Computed values

We ran r²SCAN+rVV10 on NaY2US6 in No. 146 and found that its magnetisation μ0M is 0.046 T.

We ran DFT (r2SCAN) on AuRu2O3F6 in No. 8 and found that its magnetisation μ0M is 0.067 T.

We ran DFT (r2SCAN) on YMg14Zr in No. 187 and found that its magnetisation μ0M is 0.048 T and its spin polarization at the Fermi level is 8 %.

When PbInNpBr6 in No. 163 is calculated with r²SCAN+U, the magnetisation μ0M is 0.13 T.

When Mg7NiSi4O16 in No. 2 is calculated with r²SCAN+U, the magnetisation μ0M is 0.081 T.

We ran r²SCAN+rVV10 on Y8BiSb5 in No. 82 and found that its magnetisation μ0M is 0.16 T and its spin polarization at the Fermi level is -23 %.

When Li2SrYF8 in No. 82 is calculated with DFT (r2SCAN), the magnetisation μ0M is 0.075 T and the spin polarization at the Fermi level is -100 %.

When MgRh2RuO6 in R3 is calculated with DFT (r2SCAN), the magnetisation μ0M is 0.22 T.

When Rb3Ce3CdS8 in No. 166 is calculated with r²SCAN+rVV10, the magnetisation μ0M is 0.026 T and the spin polarization at the Fermi level is 100 %.

We ran DFT (r2SCAN) on TaCo3Ga2 in No. 164 and found that its magnetisation μ0M is 0.32 T and its spin polarization at the Fermi level is 47 %.

We ran r²SCAN+rVV10 on Cs2IrO2Cl4 in No. 139 and found that its magnetisation μ0M is 0.048 T.

We ran r²SCAN+rVV10 on Cs3CeAc2Te6 in No. 12 and found that its magnetisation μ0M is 0.022 T.

We ran DFT (r2SCAN) on Ra2CdReO6 in No. 225 and found that its magnetisation μ0M is 0.078 T.

We ran r²SCAN+rVV10 on RbNa2PuBr6 in No. 146 and found that its magnetisation μ0M is 0.17 T.

We ran DFT (r2SCAN) on Mo2Mn4Al3C3 in No. 15 and found that its magnetisation μ0M is 0.009 T and its spin polarization at the Fermi level is 2 %.

When PaHBr2 in No. 160 is calculated with r²SCAN+rVV10, the magnetisation μ0M is 0.25 T and the spin polarization at the Fermi level is 100 %.

We ran r²SCAN+U on Ce2Te4O11 in No. 15 and found that its magnetisation μ0M is 0.087 T.

We ran DFT (r2SCAN) on Hf2Mn3Ni in No. 166 and found that its magnetisation μ0M is 0.97 T and its spin polarization at the Fermi level is -8 %.

We ran DFT (r2SCAN) on Mn2Ge in No. 139 and found that its magnetisation μ0M is 0.72 T and its spin polarization at the Fermi level is -5 %.

We ran DFT (r2SCAN) on Sc13In2 in P-1 and found that its magnetisation μ0M is 0.14 T and its spin polarization at the Fermi level is -20 %.

When Fe3Ge2O8 in No. 14 is calculated with r²SCAN+U, the magnetisation μ0M is 0.32 T.

We ran DFT (r2SCAN) on Eu2YbNbO6 in No. 14 and found that its magnetisation μ0M is 1.11 T.

When Fr4AmO4 in No. 12 is calculated with r²SCAN+rVV10, the magnetisation μ0M is 0.25 T.

We ran DFT (r2SCAN) on La3MnPt8 in No. 160 and found that its magnetisation μ0M is 0.24 T and its spin polarization at the Fermi level is 1 %.